Simulation summary

formula & system & theory & remark & energy gained by binding F, relative to interstitial F 5.1 Å into GaN, for E_F at the GaN valence-band edge [eV] & E_b (positive = bound) vs. F_i at 5.1 Å depth in GaN, E_F = (E_V + E_C)/2 of GaN [eV] \\
\hline
an N vacancy with added F near the interface of Al2SiO5 on GaN(0001) & 0.8 Å into the GaN from interface 2, the N face, (000-1), of GaN against Al2SiO5 & DFT-r2SCAN & one site in one model; includes a wider rearrangement of the stack; not checked against measurements & 6.50 & 4.49 \\